When BaCu₅As₃ (No. 63) is calculated with r2SCAN, the formation energy from the elements is -0.4 eV atom⁻¹.